Simulation summary

When MgMnVTe₃ (P-6c2, #188) is calculated with DFT-r2SCAN, the volume is 25 Å³/atom.
We ran G0W0 from r2SCAN on Ta₃SI₇ (Cm, #8) (start: r²SCAN) and found that its least direct gap by G0W0 from r2SCAN is 1.34 eV and its excess of the least direct gap over the band gap by G0W0 from r2SCAN is 0.10 eV.